Computed values

Compound  Symmetry  System  Theory  Result
VMoNbS<sub>6</sub>  Cm  -2% biaxial strain in the (001) plane  MGGAC  density of electronic states g(E) within roughly 0.2 eV on either side of the Fermi level 0.232 states/eV per atom
B<sub>4</sub>N<sub>2</sub>PAs  P3m1  +2.25% shear strain between [11-20] and [0001]  DFT-PBEsol  density of electronic states g(E) within roughly 0.2 eV on either side of the Fermi level 0.086 states/eV per atom; E(ε) − E(0) 2.087 meV/atom; tangential stress 3.250 GPa
Mo5Ru  P4/mmm  on the lattice of Ta5Ru  r²SCAN+SOC  density of electronic states g(E) within roughly 0.2 eV on either side of the Fermi level 1.052 states/eV per atom
Zr<sub>3</sub>RuCd<sub>2</sub>  P4/mmm  on the lattice of Ti3RuCd2  DFT (LDA)  density of electronic states g(E) within roughly 0.2 eV on either side of the Fermi level 0.740 states/eV per atom
SrPd  R-3m  on the lattice of SrCu  vdW-DF3-opt2  density of electronic states g(E) within roughly 0.2 eV on either side of the Fermi level 0.672 states/eV per atom; average v<sub>F</sub> 2.635 10⁵ m/s
PtAg<sub>5</sub>  P-6m2  -  rVV10  density of electronic states g(E) within roughly 0.2 eV on either side of the Fermi level 0.343 states/eV per atom
ZrAuAl  P6<sub>3</sub>/mmc  +1.5% uniaxial strain along [11-20]  DFT (LDA)  density of electronic states g(E) within roughly 0.2 eV on either side of the Fermi level 0.876 states/eV per atom
cubic perovskite BaMoO<sub>3</sub>  -  +1% uniaxial strain along [001]  DFT-PBEsol  density of electronic states g(E) within roughly 0.2 eV on either side of the Fermi level 0.369 states/eV per atom; E(ε) − E(0) 0.578 meV/atom; tension-positive uniaxial stress 1.816 GPa